Crystal & Case & Theory & Remark & Result \\
\hline
LaAlO3 in the amorphous state & reaction Al-O + HF → Al-F + H-O of one molecule with one Al-O bond, Al–O scission at a site chosen as representative, 1.77 Å bond, target Al bound to 4 O, leaving-group O shared by 1 Al and 3 La at 98°, 101° and 139° to the cleaved bond & r2SCAN on r2SCAN+rVV10 geometries & the same calculation in r2SCAN+rVV10 missed its lab check on reaction energies; a learned potential made the glass; other bonds change too; the search is unsure in glasses with a metal; the molecule falls apart with no barrier; the attacked bond doesn't fully break; includes a lasting rearrangement of the glass & reaction energy relative to the gas-phase molecule and the pristine glass (negative = exothermic) -0.10 eV \\
the reaction Ru(CH3CH(CH2)CH3)Cl(CO)3* → Ru(CH3C(CH2)CH3)Cl(CO)3* + H* on Al/Ru-terminated RuAl(110) & - & r2SCAN+rVV10//rev-vdW-DF2 & this method puts whole depositions too far uphill; a ligand is bound by another atom than usual; the slab's lower magnetic state isn't used & reaction energy E_rxn, non-interacting separate adsorbates -0.65 eV \\
BPSG with an atomic ratio B:P:Si = 3:2:14 (modeled as Si28B6P4O75) & reaction P-O + CH3OH → P-OCH3 + H-O of one molecule with one P-O bond, at one P–O–Si linkage of 151° chosen for a low-energy product, scissile bond 1.57 Å, 4 O around the attacked P, 1 P and 1 Si around the leaving O & PBE0-D3(BJ) on r2SCAN+rVV10 geometries & the same calculation in r2SCAN+rVV10 missed its lab check on reaction energies; the glass is a bond-switching model & reaction energy relative to the gas-phase molecule and the pristine glass (negative = exothermic) -0.69 eV \\
hydrogenation of the surface acac ligand to Hacac* by H2O*, leaving OH*, on Cu(111) & Hacac: acetylacetone (enol), acac: acetylacetonate & optB88-vdW//rev-vdW-DF2 & not checked against measurements & reaction energy E_rxn, non-interacting separate adsorbates -0.07 eV \\
NiAl(110) at a terrace Br density of 1.1 per nm² & etch step *Ni + *Br → NiBr(g) (the Ni is an adatom, and takes Br from the terrace), 0.92 nm² supercell & rev-vdW-DF2//r2SCAN+rVV10 & not checked against measurements; another form of the site takes a further ligand with no barrier; its electronic state is in doubt; the open-shell product is less sure & reaction energy to the separated products 3.26 eV \\
Ta(NH)Cl* + CH3* formation from Ta(CH3)(NH)Cl* on the (10-11) plane of ε-TaN with a terminating N layer & - & r2SCAN+rVV10//rev-vdW-DF2 & this method puts whole depositions too far uphill & reaction energy E_rxn, non-interacting separate adsorbates 0.26 eV \\
reaction MoH2Cp2* + H* → MoH2(Cp)* + CpH* on Mo/Si-terminated tetragonal MoSi2(110) & - & r2SCAN+rVV10//rev-vdW-DF2 & this method puts whole depositions too far uphill & reaction energy E_rxn, non-interacting separate adsorbates -0.89 eV \\
CH3CH2I* → C2H5* + I* on acac-precovered Rh(111) (1.9 acac/nm²) & 1.57 nm² cell, acac: acetylacetonate & optB88-vdW//rev-vdW-DF2 & not checked against measurements & reaction energy E_rxn, non-interacting separate adsorbates -1.41 eV \\